DFT results

## orthorhombic La4Cu4As3P (space group Imm2, orthorhombic)
PET-OMat-S (machine-learned potential) results
bulk modulus K: 88 GPa

## TiNiSi (space group P-62m), neutral Si vacancy (next to 6 Ni and 3 Ti), 27-atom cell, from the pure elements
r2SCAN results
formation energy E_f: 2.6 eV

## monoclinic Sc6Bi3Te2S (space group C2/m, monoclinic)
PBEsol results
bulk modulus K: 71 GPa

## ditin trioxide, Sb-on-Sn substitution (6-fold site) in a sheet, 1/12 substitution
r2SCAN+D3(BJ)-ATM results
remark: doubtful
E_vac − E_VBM: 4.4 eV

## orthorhombic Ti5WGe2Si2 (space group Cmmm, orthorhombic)
r2SCAN results
mean atomic volume: 15 Å³ per atom

## orthorhombic YCoGe2 (space group Cmcm, orthorhombic)
PBEsol results
calculated bandgap energy: 0.0 eV

## monoclinic AlAsSe3 (space group C2/m, monoclinic)
HSE06+D3(BJ) results
calculated maximum bandgap in the neighbourhood of the Fermi energy: 1.515 eV
calculated highest occupied to lowest unoccupied eigenvalue gap: 1.515 eV

## orthorhombic VCr3Rh20 (space group Fmm2, orthorhombic)
SevenNet-0 (machine-learned potential) results
ΔHf: -0.1 eV per atom

## orthorhombic Sr3Mg3In8 (space group Immm, orthorhombic), Y-on-Sr substitution (17-fold site), x_Y = 11.1%
r2SCAN results
electronic density of states near the Fermi level (within about 0.4 eV): 0.347 states/eV per atom

## Rb2MnI6 (space group Fm-3m)
PET-OMat-S (machine-learned potential) results
ΔHf: -1.0 eV per atom

## tetragonal CuBS2 (space group I-42d, tetragonal), Te-on-Cu substitution, 1/8 substitution
r2SCAN results
remark: doubtful: the cells may differ in a second way, such as a distortion that only some of them made, so their differences needn't come from the stated change
average distance from the impurity site to the 4 nearest atoms: 2.596 Å

## rocksalt neptunium monoarsenide, (001) surface, film thickness 5.7 Å
PBEsol+SOC results
workfunction: 4.2 eV